## Sc₃O₃(PO₄) (R3m)
r2SCAN results
rigidity modulus: 37.0 GPa
modulus of elasticity: 101 GPa
transverse contraction ratio: 0.37
D_calc: 3.20 g/cm^3
bulk modulus B: 121 GPa
A^U: 1.3

## Mg3Ni20P6 (Fm-3m)
r2SCAN results
lightness (L*): 75
a* value: 6
CIELAB b* (+ yellow, − blue): -1
chroma in the CIE L*a*b* colour space: 6

## Ca₂PdZn₆ (P3̄m1)
r2SCAN results
average partial charge on calcium by Bader partitioning: 1.36 e
average partial charge on palladium by Bader partitioning: -1.10 e
average partial charge on zinc by Bader partitioning: -0.27 e

## Lu3Cu4Ge4 (Immm)
r2SCAN results
real permittivity ε′ at 633 nm: 6.5
imaginary part of the dielectric function at 633 nm: 19

## PdAuBi (Cmcm)
r2SCAN results
enthalpy of formation: -0.1 eV per atom

## KInBr₄ (Pnna)
r2SCAN + SOC results
energy separation of the spin-split valence bands: 0.00 meV
VB spin-splitting coefficient α: 0.00 eV Å
energy separation of the spin-split conduction bands: 0.00 meV
spin-splitting coefficient α_CB: 0.00 eV Å

## LiCo6P4 (P-6m2)
r2SCAN results
3d-projected local density of states at the Fermi level per eV per cobalt atom: 0.48
3p-projected local density of states at the Fermi level per eV per phosphorus atom: 0.14

## Fe₂Ir₉Cu (P4/mmm)
r2SCAN results
cell volume per atom: 14 Å³/atom